With r2SCAN, we obtain for diffusion of the O vacancy along the (210) twin boundary in monoclinic HfO2 (charge +2) (remark: this method missed its lab check; no finite-size charge correction; the two grains differ in potential) a migration energy barrier in the [001] direction of 1.02 eV, a migration barrier in the plane, perpendicular to [001] of 1.79 eV and a lowest-direction migration energy relative to bulk of 0.21 eV.